First-principles data

| compound | space group | case | method | remark | result |
|---|---|---|---|---|---|
| CH$_{4}$ on the (111) surface of iridium precovered with 7.8 CH species per nm² | - | surface cell area 1.03 nm² | rev-vdW-DF2 | this method missed its lab check on clean surfaces | energy of adsorption (negative = exothermic) -0.17 eV; weakening of adsorption relative to the clean surface (positive if weaker) -0.03 eV |
| Nb(110) with subsurface interstitial C | - | C: 1.6 at./nm², strongest-binding site 2.15–4.3 Å deep | rev-vdW-DF2 | - | z(C) − z(top atoms of clean surface) -3.35 Å; minimum C–Nb interatomic distance 2.06 Å; Bader charge of the carbon atom -1.70 e |
| bixbyite In2O3 | Ia-3 | vanadium (V, which isn't a vacancy) on In's site, on the 24d site with 6 O neighbours at a mean 2.19 Å | DD-RSH-CAM | less sure for a partly filled d or f shell; the host's gap may be too wide; this method missed its lab check | trap level E$_{t}$ − E$_{v}$ (2+/+) 1.71 eV; trap depth E$_{c}$ − E$_{t}$ (2+/+) 1.97 eV; trap level E$_{t}$ − E$_{v}$ (+/0) 2.43 eV; trap depth E$_{c}$ − E$_{t}$ (+/0) 1.25 eV |
| the gas-phase reaction Ti(NMe2)2(OH)2 → Ti(NMe2)2(OH) + OH | - | - | ωB97M(2)//PBE0-D3(BJ) | not checked against measurements | reaction enthalpy for bond cleavage at 298 K 473.2 kJ/mol |
| gas-phase dissociative electron attachment e⁻ + SnCl2(OEt) → SnCl(OEt) + Cl⁻ | - | - | B2GP-PLYP-D3(BJ)//ωB97X-D3(BJ) | not checked against measurements | thermochemical threshold E$_{th}$(0 K) -1.81 eV |
| gaseous TiF4(PH3) | - | name: tetrafluoro(phosphine)titanium | ωB97X-D3(BJ) | - | shortest centre–ligand Ti–F bond distance 1.753 Å; longest Ti(center)–F(ligand) distance 1.764 Å; r(Ti-P) 2.809 Å; smallest ∠(F–Ti–F) 100 deg; maximum F–Ti–F valence angle 117 deg; minimum F-Ti-P angle 80 deg |
| bare Mo(110) slab | - | surface Mo atom (bonded to 10 Mo, and to O of the adsorbate; 0.1 Å above the adsorbate-free surface's top heavy atom; one of 3 alike) beside the adsorbed product of the step OH* → O* + H* (earlier: OH is adsorbed alone), adsorbate coverage of 0.89 per nm² | RPBE ΔSCF on r²SCAN+rVV10 geometries | the product may have lower forms | Mo 3d5/2 core-electron binding energy (CEBE) from E$_{F}$ on a scale anchored to one measured line 227.97 eV; ΔBE(Mo 3d5/2) vs. the substrate peak 0.07 eV |
| reaction Co(iPr-amd)2* + H* → Co(iPr-amd)* + HiPr-amd* on Co/Si-terminated CoSi(100) | - | HiPr-amd: N,N'-diisopropylacetamidine, iPr-amd: N,N'-diisopropylacetamidinate | rev-vdW-DF2 | this method missed its lab check; close to its periodic image, so may depend on the cell's size; the barrier may be far too high, as the path may not begin at the reactant's lowest pose | activation barrier with respect to the separately adsorbed reactants 1.17 eV |
| InGaZnO$_{4}$ (amorphous, bare surface) | - | N atom (bonded to 2 C and Hf) of intact adsorbed Hf(NMe2)4, adsorbate coverage of 0.86 per nm² | r²SCAN+rVV10 | one small patch, and a learned potential made the glass; partly dissociated, with a bond stretched by over 18% | nitrogen–carbon bond length 1.45 Å; nitrogen–hafnium bond length 2.05 Å; vertical distance above the highest heavy atom of the adsorbate-free surface 2.5 Å |
| HfSiO4 | I41/amd | N on O's site, charge 0, spin 1/2, about Cs symmetry, nucleus: Hf with 7 O at 2.10 to 2.29 Å and 1 N at 2.16 Å, 2.16 Å from the atom with the most spin | HSE | the isotropic part lacks core polarization | ¹⁷⁷Hf principal hyperfine coupling constant (smallest in magnitude) -21.1 MHz; principal component of A(¹⁷⁷Hf) with the second-largest magnitude -22.9 MHz; ¹⁷⁷Hf principal hyperfine coupling constant (largest in magnitude) -25.5 MHz |
| breaking of the Ge-O bond in a cluster model of GeO$_{2}$, Ge(OH)$_{2}$F-OGe(OH)$_{3}$, on reaction with OH⁻ in the aqueous phase | - | associative pathway, 3 additional explicit waters, etchant concentration 1 mol/L | ωB97M-V/C-PCM//B3LYP-D4 | this method missed its lab check | free energy of the pre-reaction complex with respect to the isolated reactants at 25 °C -42.0 kJ/mol; ΔG‡(TS1) vs. separated reactants (Ge–O formation + H transfer, 25 °C) -26.9 kJ/mol; Gibbs free energy change for forming the intermediate adduct from the separated reactants at 25 °C -88.5 kJ/mol; Gibbs energy at 25 °C of the second transition state, where the germanium–oxygen bond breaks, referenced to infinitely separated reactants -27.9 kJ/mol; free energy of the product complex with respect to the isolated reactants at 25 °C -72.6 kJ/mol |
| an O vacancy with added S near the interface of amorphous Al2O3 on amorphous InGaZnO4 | - | 5.1 Å into the amorphous Al2O3 from interface 1 | HISS | one site in one model; the same calculation in HSE06 missed its lab check | Fermi level above the amorphous InGaZnO$_{4}$ VBM at which charge states +2 and 0 have equal formation energy 2.51 eV |
| gas-phase ion-pair formation e⁻ + Zr(NMe2)(OH)3 → Zr(OH)3⁺ + NMe2⁻ + e⁻ | - | - | ωB97M-V//ωB97X-D3(BJ) | not checked against measurements | thermochemical threshold E$_{th}$(0 K) 9.50 eV |
| nitrogen-on-oxygen substitutional defect in amorphous indium-gallium-zinc oxide (In:Ga:Zn molar ratio of 3:2:1) | - | O site originally coordinated by two Ga at 1.88 and 1.89 Å and two In at 2.25 and 2.29 Å | HSE | a learned potential made the glass; not checked against measurements, and a related check on crystals missed; a single hole may be bound too weakly; one site in one model | trap depth E$_{c}$ − E$_{t}$ (+/0) 0.63 eV; trap depth E$_{c}$ − E$_{t}$ (0/−) 1.01 eV; trap level E$_{t}$ − E$_{v}$ (+/0) 1.75 eV; trap level E$_{t}$ − E$_{v}$ (0/−) 1.38 eV |
| elementary step W(CO)$_{6}$* + O* → W(CO)$_{5}$* + CO$_{2}$* on W(110) | - | - | harmonic transition-state theory on rev-vdW-DF2 | this method missed its lab check on barriers; a lower minimum lies just before the saddle; DFT didn't follow the whole path | log10 of the forward rate constant in s⁻¹ at 200 °C, per site at unit coverages 11.6; log10 of the forward rate constant in s⁻¹ at 300 °C, per site at unit coverages 11.7; log10 of the forward rate constant in s⁻¹ at 400 °C, per site at unit coverages 11.7 |
| clean monoclinic HfO$_{2}$(001) | - | ordered monolayer of the alcohol C12H26O (R-OH → RO* + H*, R = dodecyl, H* on a surface anion) | r²SCAN+rVV10 on rev-vdW-DF2 geometries | not checked against measurements; a small difference, which magnifies errors; at one density or more, includes a rearrangement of the surface | energy change per molecule added on taking the packing density from 2.53 to 3.79 per nm² (negative if energy is released) -3.3 eV |
| symmetric tilt grain boundary in hcp Ru with tilt axis [1-210] and grain boundary plane (30-32) | - | - | r²SCAN | this method missed its lab check | interfacial energy of the grain boundary 1.683 J/m²; ΔV/A 0.21 Å |
| c-Si | - | Mn$_\text{Si}$, charge +1, spin 1, about Td symmetry, nucleus: Si with 4 Si at 2.36 Å, 5.95 Å from the atom with the most spin, mean of 12 alike | HSE | may be spin-contaminated; the isotropic part lacks core polarization | smallest-magnitude principal value of the ²⁹Si hyperfine tensor 1.41 MHz; ²⁹Si principal hyperfine coupling constant (intermediate in magnitude) 1.46 MHz; largest-magnitude principal component of A(²⁹Si) 6.63 MHz |
| Au | Fm-3m | free-standing 0.77 nm diameter [111] nanowire, 19 atoms per repeat, 300 K, current along the wire | r²SCAN | not checked against measurements; partly reconstructed from the ideal cut | ballistic conductance G$_{b}$ 3.94 G₀; Sharvin conductance per unit cross section G$_{Sh}$/A 0.654 ×10¹⁵ S/m²; area-normalized ballistic conductance relative to bulk 0.774; conductivity relative to bulk at the same constant relaxation time 0.509 |
| gas-phase reaction GeH3Cl → GeH2 + HCl | - | - | PBE0-D3(BJ) | not checked against measurements | enthalpy change of the reaction at 298 K 220.6 kJ/mol; entropy of reaction at 298 K and 1 bar 143 J/(mol K) |
| Cu$_{2}$O(100) with 5.6 bridging OH per 100 Å² (model for the native oxide on copper) | - | reaction HfCl4 → HfCl3* + Cl* at a full inhibitor layer of butanethiol (bound by BuSH + OH* → C4H9S* + H2O; 5.6 per nm²), 1.43 nm² supercell | HSE06-D3(BJ)//r²SCAN+rVV10 | not checked against measurements; from a constrained structure, not a true saddle | transition-state energy referenced to the reactants at infinite separation 3.21 eV; barrier height measured from the adsorbed state 3.60 eV; transition-state energy difference between the inhibited and uninhibited surfaces (inhibited − uninhibited, each at its best site) 4.49 eV |
| hydroxylated monoclinic ZrO$_{2}$(-111) surface (4.5 bridging OH/nm²) | - | O atom (bonded to H and C; donating an H bond to O) of intact adsorbed acetic acid, adsorbate coverage of 0.75 per nm² | PBEsol ΔSCF on r²SCAN+rVV10 geometries | not checked against measurements; at best metastable, as a reacted form is lower; a bond of the surface opens | O 1s binding energy shift relative to O bonded to H and C in gas-phase AcOH -2.53 eV |
| orthorhombic RhSi | Pnma | free-standing (001) nanofilm (thickness 0.64 nm), 8-atomic-layer slab, Si-terminated on both sides, unrelaxed spacing of 0.93 Å to the subsurface Rh layer | r²SCAN | this method missed its lab check on elements' work functions | Φ 4.93 eV |
| 4H-SiC | P63mc | Pd on Si's site, 4H polytype, hexagonal (h) Si site, charge -1, 3 unpaired electrons, no free-carrier scattering, 1e20 defects/cm³, averaged over directions | PBEsol (partly with r²SCAN force constants) + T-matrix and Boltzmann transport | the same calculation in r2SCAN missed its lab check on dopants that give free carriers; the defect's scattering is probably a little low; leaves out scattering by the defect's spin or reorientation; from a small supercell, whose images affect the defect strongly | decrease in the lattice contribution to the thermal conductivity at 300 K 64 %; increase in thermal resistivity at 300 K 4.2 m K/kW |